HfZr2Al (I4/mmm, No. 139) was studied in DFT-PBEsol, where its intrinsic resistivity at 300 K equals 40.1 uOhm cm. NbZn (P4/mmm, No. 123) was studied in DFT-r2SCAN, where its intrinsic resistivity at 300 K equals 11.8 uOhm cm. Within DFT-PBEsol, TaGe2 (P4/nmm, No. 129) is found to have an intrinsic resistivity at 300 K of 24.7 uOhm cm. In the lab, TaGe2 (CrSi2 type, P6222) shows a resistivity of 35 μΩ cm (298 K). HfAuCuIn (F-43m) was studied in DFT-PBEsol, where its intrinsic resistivity at 300 K equals 20.7 uOhm cm. SrCuZn2In (Imm2, No. 44) was studied in DFT-PBEsol, where its intrinsic resistivity at 300 K equals 14.7 uOhm cm. WMoRhCu (Pmmm) (on the lattice of WMoRhPt) was studied in DFT-PBEsol, where its intrinsic resistivity at 300 K equals 43.0 uOhm cm. C40 TaSi2 (P6422) was studied in DFT-r2SCAN, where its intrinsic resistivity at 300 K equals 29.9 uOhm cm. As measured, it has a resistivity of 45.5 μΩ cm (298 K). Within DFT-r2SCAN, SrAgO2 (P4/mmm, No. 123) is found to have an intrinsic resistivity at 300 K of 14.7 uOhm cm.